Simulation summary

Calculations on monoclinic NaNiO$_{2}$ (temperature: 300) with Boltzmann equation in r2SCAN+U yield a mean width of the phonons, as a share of their frequency, in r2SCAN+U at 300 K of 1.6 % and a share of the lattice thermal conductivity that is tunnelling between modes in r2SCAN+U at 300 K of 1.25 %.